DFT results

r²SCAN+rVV10 shifted to the HSE06 gap predicts that rhombohedral aluminum arsenite [R$\bar{3}$, #148] has a long-wavelength limit of the optical refractive index n$_∞$ of 1.83, a high-frequency dielectric constant of 3.34, a n(589 nm) of 1.86, a long-wavelength Δn of 0.119, a birefringence at 589 nm of 0.128 and an Abbe number of 39. r²SCAN+U shifted to the HSE06 gap predicts that triclinic V$_4$O$_3$F$_9$ [P1, #1] has a refractive index at 589 nm in a direction 46° from the a axis of 1.71, a n (λ = 589 nm, E at 33° to c) of 2.00 and a refractive index at 589 nm in a direction 44° from the a axis of 2.45. r²SCAN+rVV10 gives Am4OBr6 [P63mc] an opposite-spin valence band edge below the VBM of 3.97 eV and an opposite-spin conduction band edge above the CBM of 0.62 eV. DFT (r2SCAN) gives cubic Ta$_6$IrSn [Pm$\bar{3}$, #200] a DOS at E$_F$ of 0.88 per eV per atom. DFT (r2SCAN) predicts that Sc2MnSi2 [C2/m] has a shear modulus G of 76.8 GPa, a Young's modulus (Y) of 184 GPa, a Poisson's ratio of 0.20, a theoretical density of 3.89 g/cm³, a bulk modulus −V(∂P/∂V) of 101 GPa and a universal anisotropy index A^U of 0.12. r²SCAN+rVV10 predicts that tetragonal Na$_2$HgGeS$_4$ [I$\bar{4}$, #82] has a Hg 5d electron count per atom (filled states) of 9.9, a band center ε_5d − E$_{VBM}$ of occupied Hg states of -5.87 eV, a Ge 4s electron count per atom (filled states) of 1.2, a band center ε_4s − E$_{VBM}$ of occupied Ge states of -9.92 eV, a Ge 4p electron count per atom (filled states) of 2.2 and a S 3p electron count per atom (filled states) of 4.9. DFT (r2SCAN) predicts that La3Ag2Al [P-3m1] has a principal EFG component V$_{zz}$ at the Al site of -0.25 ×10²¹ V/m², an EFG asymmetry (Al) of 0.00, a modulus of the aluminum nuclear quadrupole coupling e²Qq/h of 0.899 MHz and a highest-frequency Al NQR line of 0.270 MHz. DFT (r2SCAN) gives tetragonal Zr$_2$IrGe$_2$ [P4/mbm, #127] an interband contribution to ε$_2$ at 3 eV of 17 and an interband contribution to ε$_2$ at 5 eV of 11.